Computed values

When the point defect Ag(Ti) in rutile TiO₂ (charge -2, spin 1/2, about C2h symmetry, nucleus: Ti with 6 O at 1.81 to 2.03 Å, 2.95 Å from the atom with the most spin, mean of 2 alike) is calculated with r2SCAN on HSE06 geometries (remark: not checked against measurements), the quadrupole coupling constant eQV_zz/h for titanium-47 is 29.0 MHz.